Simulation summary

| Formula | Space group | System | Method | Remark | Result |
|---|---|---|---|---|---|
| ZrTaCSn | P-3m1 | - | DFT (r2SCAN) | - | unit cell dimension a 3.324 Å; length of lattice vector c 14.08 Å |
| YRuSn<sub>2</sub> | Cmcm | - | DFT (r2SCAN) | - | ΔE<sub>f</sub> -0.57 eV per atom |
| TiWSi | Pnma | (100) surface, 10.0 Å film | hybrid DFT (HSE06) | - | work function Φ 3.21 eV |
| Y<sub>8</sub>FeGa<sub>2</sub> | C2/m | (100)-oriented surface, 8.5 Å film | DFT (PBEsol) | - | DOS near E<sub>F</sub> (about ±0.2 eV) 0.866 states/eV per atom |
| ZrTiCoPd | P4mm | (110)-oriented surface, 4.2 Å film | HISS | - | work function Φ 3.74 eV |
| CrRh<sub>3</sub> | P6<sub>3</sub>/mmc | (0001)-oriented surface, 6.3 Å film | DFT (PBEsol) | - | surface energy γ 2.68 J m-2 |
| ordered AlP<sub>0.75</sub>As<sub>0.25</sub> | P-4m2 | Sn atom occupying an Al lattice site (next to 4 P), 1 in 16 | mTASK | - | calculated widest DOS gap near the Fermi level E<sub>F</sub> 2.232 eV; calculated E<sub>gap</sub> (HOMO-LUMO) 0.000 eV |
| WMo2Se2Te4 | P-6m2 | P substituting for Te (site 2 of 2), 1 in 16 | DFT (r2SCAN) | doubtful: the moment doesn't fit the electron count, so bands are partly filled on this k-mesh | cell spin magnetic moment 0.625 μ_B; largest local spin magnetic moment μ<sub>spin</sub> 0.111 μ_B |
| MgNbPt2 | P4/mmm | neutral Nb vacancy, 32-atom cell, from the pure elements | r2SCAN+SOC | doubtful: it includes the strain energy of another functional's geometry | formation enthalpy 2.69 eV |
| TiNbCSn | P-6m2 | - | vdW-DF-cx | - | DOS near E<sub>F</sub> (about ±0.4 eV) 0.534 states/eV per atom |
| ordered In<sub>0.75</sub>Ga<sub>0.25</sub>Te | R-3m | (11-20)-oriented surface, 6.4 Å film | DFT (r2SCAN) | - | surface energy γ 0.32 J m-2 |
| CaFeIrP2 | I-4m2 | - | DFT (LDA) | - | DOS near E<sub>F</sub> (about ±0.2 eV) 0.401 states/eV per atom |
| Sr<sub>5</sub>Mg | P-62m | - | PET-OMat-S (machine-learned potential) | - | volume 48.4 Å3/atom |
| SrMgZn<sub>2</sub>Si<sub>2</sub> | P-3m1 | (11-20)-oriented surface, 8.4 Å film | WC | doubtful: it includes the strain energy of another functional's geometry | surface energy γ 0.86 J m-2 |
| InAlAsSb | Pmmn | (100)-oriented surface, 17.5 Å film | DFT (LDA) | doubtful | DOS near E<sub>F</sub> (about ±0.2 eV) 0.358 states/eV per atom |
| Nb<sub>4</sub>O<sub>5</sub> | P4<sub>2</sub>/nmc | - | BLYP | - | calculated band gap E<sub>g</sub> 0.00 eV |
| Cu<sub>4</sub>Al<sub>3</sub> | R3m | (11-20)-oriented surface, 4.1 Å film | HISS | doubtful | DOS near E<sub>F</sub> (about ±0.2 eV) 0.272 states/eV per atom |
| Ruddlesden-Popper Ba<sub>2</sub>ZrO<sub>4</sub> | - | Hf atom occupying a Ba lattice site, 1 in 10 | DFT (r2SCAN) | doubtful | substitution energy 3.33 eV |
| BaMgLa<sub>2</sub>O<sub>5</sub> | Immm | K atom occupying a Ba lattice site, 1 in 5 | hybrid DFT (HSE06) | - | calculated widest DOS gap near the Fermi level E<sub>F</sub> 4.376 eV |
| PdAu<sub>14</sub>In | Amm2 | - | hybrid DFT (HSE06) | - | DOS near E<sub>F</sub> (about ±0.4 eV) 0.231 states/eV per atom |
| Ba2IrO3 | Immm | - | hybrid DFT (HSE06) | doubtful: it includes the strain energy of another functional's geometry | ΔE<sub>f</sub> -1.92 eV per atom |
| MgLa2P2 | P4/mbm | (100) surface, 11.5 Å film | HSE12s | - | work function Φ 3.12 eV |
| Ti<sub>5</sub>As<sub>3</sub> | P6<sub>3</sub>/mcm | neutral Ti vacancy (5-fold site), 32-atom cell | DFT (LDA) | - | DOS near E<sub>F</sub> (about ±0.4 eV) 0.833 states/eV per atom |
| MgCuAs | P6<sub>3</sub>mc | (11-20)-oriented surface, 8.2 Å film | PBEsol+U | doubtful: it includes the strain energy of another functional's geometry | surface energy γ 0.91 J m-2 |